* Ba3SrCa2Pd3Ag3 in C2: PET-OMat-S (machine-learned potential) E_form -0.43 eV per atom
* CdZn3S2Se2 in Cm: HSE06 hybrid DFT E_form -0.87 eV per atom
* Ni-Cu compound Ni3Cu4 in R3m: PET-OMat-S (machine-learned potential) E_form 0.01 eV per atom
* Zn6Se4TeS in C222: OFR2 E_form -0.72 eV per atom
* La6Mn2InGaS14 in P3: r2SCAN+rVV10 (remark: not the ground state) E_form -2.03 eV per atom
* Ba2Mg6SiGe2 in Amm2: LAK E_form -0.28 eV per atom
* potassium magnesium tin telluride (K2MgSnTe4) in I-42m: r2SCAN meta-GGA E_form -0.91 eV per atom
* scandium nickel aluminum silicide (Sc2NiAl4Si2) in I4/mmm: GGA-PBEsol E_form -0.60 eV per atom
* GaAlNP in Pmc2_1: MACE-MPA-0 (machine-learned potential) E_form -0.61 eV per atom
* SrRuO3 in Imma: SCAN (remark: doubtful) E_form -2.04 eV per atom
* BaMgS2O8 in R-3: r2SCAN+D3(BJ) E_form -2.34 eV per atom
* Pt7Ga2Sn in I4/mmm: GGA-PBEsol E_form -0.42 eV per atom
* Ni-Cu-Sn compound Ni3CuSn3 in Cm: HSE06 hybrid DFT (remark: doubtful: it includes the strain energy of another functional's geometry) E_form -0.12 eV per atom
* Mg2Sc2Pd5Pt7 in I-42m: r2SCAN+SOC (remark: doubtful: it includes the strain energy of another functional's geometry) E_form -0.78 eV per atom
* BAl4PSb2As2 in Pm: HSE06 hybrid DFT (remark: doubtful: it includes the strain energy of another functional's geometry) E_form -0.23 eV per atom
* Ca-Mg-Rh compound CaMg2Rh in Pnma: PET-MAD-S 1.6 (machine-learned potential) E_form -0.40 eV per atom
* barium calcium lead selenide (Ba2CaPbSe4) in P2/m: GGA-PBEsol E_form -1.65 eV per atom
* Hf-Pt compound Hf2Pt3 in I4/mmm: HSE06 hybrid DFT (remark: doubtful: it includes the strain energy of another functional's geometry) E_form -1.27 eV per atom
* barium platinum silicide (BaPtSi3) in I4mm: PET-OMAD-S (machine-learned potential) E_form -0.69 eV per atom
* LiBaInCl6 in P312: HSE06 hybrid DFT E_form -1.90 eV per atom
* Sr4ZnIn3 in P4/mmm: GGA-PBEsol E_form -0.37 eV per atom
* corundum-type In2O3 in R-3c: SevenNet-l3i5 (machine-learned potential) E_form -1.56 eV per atom [measured: formation enthalpy = -925.92 kJ/mol, or -1.9193 eV/atom (α, 298 K)]
* WGeAs in C2/m: DFT-LDA (remark: doubtful: it includes the strain energy of another functional's geometry) E_form -0.09 eV per atom
* rubidium strontium tantalum oxide (RbSr2TaO5) in Immm: SevenNet-0 (machine-learned potential) E_form -2.78 eV per atom